Tersoff (force field) run on ordered Ge₀.₁₂₅Si₀.₈₇₅ (space group No. 215), (001) biaxial strain, ε = -3.6% finished: strain energy Es = 24.32 meV/atom, direction-averaged in-plane stress σip (positive for tension) = -5.406 GPa
PET-OMat-S (machine-learned potential) run on yttrium palladium borocarbide (space group No. 139) finished: formation enthalpy = -0.53 eV atom⁻¹